Calculated properties

Cr4GeSe8 (F-43m), neutral Se_Cr defect, supercell size: 26 atoms by DFT (r2SCAN) -> average nearest-neighbor outward relaxation at the defect site 0.091 angstrom, greatest distance moved by any host atom 0.120 angstrom
Ag2Au3 (P4/m) by TM -> density of states N(E) averaged over approximately EF ± 0.4 eV 0.256 states/eV per atom
Bi2Mg4N (I4/mmm) by DFT-PBEsol -> ΔHf -0.45 eV atom⁻¹
Ni5Pt3 (C2/m), Pd_Pt defect (site 2 of 2), 1 out of 9 by DFT (r2SCAN) -> density of states N(E) averaged over approximately EF ± 0.4 eV 0.965 states/eV per atom, degree of spin polarisation around EF -58.20 %, M_tot per cell 14.69 μB, largest local magnetic moment (spin contribution) 0.943 μB
V2YK3O8 (P-3m1), Cl_O defect (2-fold site), 12.5% Cl doping by DFT (r2SCAN) -> cell parameter a 5.937 angstrom, c 8.179 angstrom, average nearest-neighbor distance at the doped site 2.245 angstrom, per-atom volume change ΔV/V0 9.218 %
zircon-type hafnium orthosilicate, neutral Si_Hf defect, supercell size: 36 atoms by DFT (r2SCAN) -> calculated maximum gap around the Fermi energy 4.162 eV, calculated electronic gap between occupied and empty levels 4.162 eV [measured: undoped HfSiO4 (amorphous): band gap = 6.0 eV]
molybdenum hemicarbide (R-3m) by DFT-PBEsol -> density of states N(E) averaged over approximately EF ± 0.2 eV 0.542 states/eV per atom, ⟨vF⟩ 5.485 10⁵ m/s
Hg2CuBS4 (I-4) by DFT-PBEsol -> modulus of rigidity (Hill average) 29.68 GPa, isotropic Young's modulus in the Voigt–Reuss–Hill (VRH) scheme 79.70 GPa, C11 115.5 GPa, C12 73.76 GPa, C13 71.11 GPa
PdIrSr2O6 (P-1), neutral V_Sr defect, 30-site supercell, all Δμ = 0 relative to the elemental phases by vdW-DF-cx (remark: doubtful: it includes the strain energy of another functional's geometry) -> E_f 7.93 eV
Al3Ag7 (P1), neutral V_Al defect (site 1 of 3), supercell size: 30 atoms by DFT (r2SCAN) -> average nearest-neighbor outward relaxation at the defect site -0.012 angstrom, greatest distance moved by any host atom 0.085 angstrom
NiTa (P4/mmm), neutral C_i defect, supercell size: 32 atoms by DFT (r2SCAN) -> greatest distance moved by any host atom 0.419 angstrom
Zr3Ni4Ge2Si2 (C2/m), neutral H interstitial, 33-atom cell, from the pure elements by MACE-MPA-0 (machine-learned potential) -> E_f 0.42 eV
PtNiCo3Fe3 (C2/m) by hybrid DFT (HSE06) (remark: doubtful: it relaxed to a cell whose proportions differ from the given one's by over 8%) -> calculated Eg 0.00 eV
Hg3Cd4MgS8 (P3m1), neutral V_Cd defect (site 4 of 4), 48-site supercell, all Δμ = 0 relative to the elemental phases by SevenNet-l3i5 (machine-learned potential) -> E_f 3.17 eV
Ga3As2Sb(10-10) (P31m), d_slab = 18.5 Å by hybrid DFT (HSE06) -> E_vac − E_CBM 3.87 eV
Zn4Sr2GeSi3 (P-4m2), neutral Si_Zn defect (site 3 of 3), 30-site supercell, all Δμ = 0 relative to the elemental phases by DFT (r2SCAN) -> E_f 0.72 eV